Within PBEsol + Landauer transport, interstitial C at the asymmetric 35.4° grain boundary (1 -4 1)/(-11 -4 5) (Σ27) in fcc Ir (site ranked 76 of 148 from the most stable by a learned potential, 1.06 solute atoms per nm²) (remark: the same calculation in r2SCAN missed its lab check on pure metals' clean boundaries; the solute changed the boundary's structure) is found to have a specific resistance added to the clean boundary's of 0.054 fΩ m², a specific resistance of 0.665 fΩ m², a mean electron reflection probability (incident from the (1 -4 1) grain) of 58.0 %, a mean electron reflection probability (incident from the (-11 -4 5) grain) of 57.3 % and a Landauer conductance per area of 0.8676 ×10¹⁵ S/m².
Within LAK + Landauer transport, fluorine at the Σ27 (115)[1-10] symmetric tilt grain boundary in fcc Cu (substituting for Cu, 3.01 solute atoms per nm²) (remark: the same calculation in r2SCAN missed its lab check on pure metals' clean boundaries; may depend on the cell's size; the solute changed the boundary's structure; may not be converged; the boundary changed form in its last relaxation) is found to have a specific resistance added to the clean boundary's of 0.228 fΩ m², a specific resistance of 0.352 fΩ m², a mean electron reflection probability of 28.4 % and a Landauer conductance per area of 0.8068 ×10¹⁵ S/m².
Within LAK + Landauer transport, Ti at the Σ9 (114)[1-10] symmetric tilt grain boundary in fcc Rh (substituting for Rh, 0.82 solute atoms per nm²) (remark: the same calculation in r2SCAN missed its lab check on pure metals' clean boundaries; may not be converged) is found to have a specific resistance added to the clean boundary's of 0.039 fΩ m², a specific resistance of 0.438 fΩ m², a mean electron reflection probability of 51.2 % and a Landauer conductance per area of 1.168 ×10¹⁵ S/m².
Within PBEsol with spin–orbit coupling + Landauer transport, Ti at the Σ3 (111)[1-10] symmetric tilt grain boundary in bcc W (substituting for W, 1.44 solute atoms per nm²) (remark: the same calculation in r2SCAN missed its lab check on pure metals' clean boundaries; the solute hardly binds there; the solute's site lies off the boundary plane; the functionals differ widely on the added resistance; may not be converged) is found to have a specific resistance added to the clean boundary's of 0.020 fΩ m², a specific resistance of 1.47 fΩ m², a mean electron reflection probability of 53.7 % and a Landauer conductance per area of 0.3660 ×10¹⁵ S/m².
Ni at the Σ9 (221)[1-10] symmetric tilt grain boundary in bcc Mo (substituting for Mo, 1.12 solute atoms per nm²) was studied in LAK + Landauer transport (remark: the same calculation in r2SCAN missed its lab check on pure metals' clean boundaries; may not be converged), where its specific resistance added to the clean boundary's equals -0.056 fΩ m², its specific resistance equals 0.889 fΩ m², its mean electron reflection probability equals 50.6 % and its Landauer conductance per area equals 0.5691 ×10¹⁵ S/m².
Within LAK + Landauer transport, substitutional Al on Si sites at the (101) twin boundary in C54 TiSi2 (2.49 solute atoms per nm², with a the shortest axis and c the longest) (remark: the same calculation in r2SCAN missed its lab check on pure metals' clean boundaries; may not be converged) is found to have a specific resistance added to the clean boundary's of -0.005 fΩ m², a specific resistance of 0.960 fΩ m², a mean electron reflection probability of 38.3 % and a Landauer conductance per area of 0.3993 ×10¹⁵ S/m².
S substituting for Al at the Σ3 (112)[1-10] symmetric tilt grain boundary in L12 Al3Sc (1.22 solute atoms per nm²) was studied in PBEsol + Landauer transport (remark: the same calculation in r2SCAN missed its lab check on pure metals' clean boundaries; may not be converged), where its specific resistance added to the clean boundary's equals 0.010 fΩ m², its specific resistance equals 1.75 fΩ m², its mean electron reflection probability equals 49.7 % and its Landauer conductance per area equals 0.2840 ×10¹⁵ S/m².
the Σ7(321)[-111] symmetric tilt GB of CsCl-type NiAl with Ru replacing Ni (1.09 solute atoms per nm²) was studied in r2SCAN + Landauer transport (remark: this method missed its lab check on pure metals' clean boundaries; may not be converged), where its specific resistance added to the clean boundary's equals 0.1 fΩ m², its specific resistance equals 0.839 fΩ m², its mean electron reflection probability equals 46.7 % and its Landauer conductance per area equals 0.5562 ×10¹⁵ S/m².
Within PBEsol + Landauer transport, Zn substituting for Cu at the (211) twin boundary in θ-CuAl2 (1.36 solute atoms per nm²) (remark: the same calculation in r2SCAN missed its lab check on pure metals' clean boundaries; may include another fault beside the boundary; may not be converged) is found to have a specific resistance added to the clean boundary's of 0.012 fΩ m², a specific resistance of 0.879 fΩ m², a mean electron reflection probability of 46.4 % and a Landauer conductance per area of 0.5285 ×10¹⁵ S/m².
B_i at the (111) twin boundary in NiSi (MnP structure) (2.63 solute atoms per nm²) was studied in LAK + Landauer transport (remark: the same calculation in r2SCAN missed its lab check on pure metals' clean boundaries; may not be converged), where its specific resistance added to the clean boundary's equals 0.040 fΩ m², its specific resistance equals 1.66 fΩ m², its mean electron reflection probability equals 50.3 % and its Landauer conductance per area equals 0.3022 ×10¹⁵ S/m².
Within r2SCAN + Landauer transport, the Si-decorated Σ3(111)/[1-10] coherent twin GB in fcc-Al (substituting for Al, 7.24 solute atoms per nm²) (remark: this method missed its lab check on pure metals' clean boundaries; the solute hardly binds there; the solute's site lies off the boundary plane; may not be converged) is found to have a specific resistance added to the clean boundary's of 0.112 fΩ m², a specific resistance of 0.248 fΩ m², a mean electron reflection probability of 25.7 % and a Landauer conductance per area of 1.038 ×10¹⁵ S/m².
Within LAK + Landauer transport, the Ru-on-Mo substitutional defect at a C11b MoSi2 (112)/[1-10] symmetric tilt boundary (1.22 solute atoms per nm²) (remark: the same calculation in r2SCAN missed its lab check on pure metals' clean boundaries; the functionals differ widely on the added resistance; may not be converged; sensitive to the cell, as the crystal has few channels) is found to have a specific resistance added to the clean boundary's of 3.8 fΩ m², a specific resistance of 20.2 fΩ m², a mean electron reflection probability of 70.1 % and a Landauer conductance per area of 0.03474 ×10¹⁵ S/m².